Calculated properties

LAK on r2SCAN geometries run on am-InGaZnO₄, In atom (neighbours O at 2.11, 2.11, 2.12 and 2.17 Å; nearest metal Zn at 3.06 Å; 2.14 Å from the defect) at an O vacancy (charge +1; the missing O was bonded to 2 In, 1 Ga and 1 Zn; nearest metals In at 2.1 Å, In at 2.2 Å, Ga at 2.4 Å, Zn at 2.5 Å and In at 3.2 Å) (remark: a learned potential made the glass; this form is never the stable one in HSE06) finished: atomic s spin population ρs in the PAW sphere = 0.045 electrons, spin-up minus spin-down p occupancy of the atom's PAW sphere = 0.038 electrons, net spin of d character in the atom's projector augmented-wave sphere = 0.010 electrons